First-principles data

compound; case; theory; remark; energy of molecular adsorption, with negative values meaning bound [eV]
a-Al2O3 slab with 7.2 surface OH per nm²; "bis(cyclopentadienyl)dihydridomolybdenum adsorbed on a full inhibitor layer of aniline (bound by aniline + OH* → C6H6N* + H2O; 4.5 per nm²), less one molecule per cell,, surface cell area 1.11 nm²"; rev-vdW-DF2//r2SCAN+rVV10; "not checked against measurements; one patch of a glass that a learned potential made; the slab has a lower form"; -0.58
bare (110) face of NiAl; tetrakis(dimethylamido)hafnium adsorbed, surface cell area 0.92 nm²; rev-vdW-DF2//r2SCAN+rVV10; "not checked against measurements; crowded by its periodic images"; -2.14
bare Mo(110) slab; "MoO2Cl2 adsorbed on a full inhibitor layer of trimethoxy(phenyl)silane (bound by SiPh(OMe)3 → SiC9H13O3* + ½ H2; 1.3 per nm²), less one molecule per cell,, surface cell area 1.54 nm²"; rev-vdW-DF2//r2SCAN+rVV10; not checked against measurements; -4.94
bare W(110) slab; "(cyclopentadienyl)tris(dimethylamido)hafnium adsorbed on a full inhibitor layer of acetylacetone (enol) (bound by Hacac → C5H7O2* + ½ H2; 2.7 per nm²), less one molecule per cell,, surface cell area 1.48 nm²"; optB88-vdW//r2SCAN+rVV10; not checked against measurements; -1.87
bare Ru(0001) slab; bis(cyclopentadienyl)cobalt adsorbed, surface cell area 1.01 nm²; optB88-vdW//r2SCAN+rVV10; not checked against measurements; -1.56
a-Si3N4 with an areal density of 4.3 per nm² for NH2 and 4.3 per nm² for NH; "bis(ethylcyclopentadienyl)ruthenium adsorbed on a full inhibitor layer of butanoic acid (bound by nPrCOOH + NH2* → C4H7O2* + NH3; 4.3 per nm²), surface cell area 1.16 nm²"; ωB97M-V//r2SCAN+rVV10; "not checked against measurements; one patch of a glass that a learned potential made; the slab has a lower form"; -0.98
bare (100) face of TiN; "tricarbonyl(trimethylenemethane)ruthenium adsorbed on a full inhibitor layer of benzenethiol (bound by PhSH → C6H5S* + ½ H2; 2.8 per nm²), surface cell area 1.78 nm²"; optB88-vdW//r2SCAN+rVV10; "not checked against measurements; its electronic state is in doubt"; -0.66
wz-CoO(0001) with 5.7 bridging OH nm⁻², as a model of the native oxide on cobalt; "bis(ethylcyclopentadienyl)ruthenium adsorbed on a full inhibitor layer of acetylacetone (enol) (bound by Hacac + OH* → C5H7O2* + H2O; 2.8 per nm²), less one molecule per cell,, surface cell area 1.40 nm²"; r2SCAN+rVV10; not checked against measurements; -0.88
bare Cu(111) slab; "HfCl4 adsorbed on a full inhibitor layer of 1-hexyne (bound by BuCCH → C6H9* + ½ H2; 6.1 per nm²), surface cell area 1.48 nm²"; r2SCAN+rVV10; not checked against measurements; -0.31
a-SiO2 slab with 4.1 surface OH per nm²; "bis(acetylacetonato)dicarbonylruthenium adsorbed on a full inhibitor layer of acetic acid (bound by AcOH + OH* → C2H3O2* + H2O; 3.4 per nm²), surface cell area 1.45 nm²"; r2SCAN+rVV10; "not checked against measurements; crowded by its periodic images; one patch of a glass that a learned potential made; the slab has a lower form"; -1.06
Cu2O(100) with 5.6 bridging OH per nm² (a model of copper's native oxide); Mo(CO)6 adsorbed, 1.43 nm² cell; HSE06-D3(BJ)//r2SCAN+rVV10; not checked against measurements; -0.67
amorphous TiO2 with 4.1 OH per nm²; "tetrakis(dimethylamido)hafnium adsorbed on a full inhibitor layer of trimethoxy(propyl)silane (bound by Si(nPr)(OMe)3 + H* → SiC5H13O2* + CH4O; 2.0 per nm²), 1.46 nm² cell"; r2SCAN+rVV10; "not checked against measurements; one patch of a glass that a learned potential made"; -0.89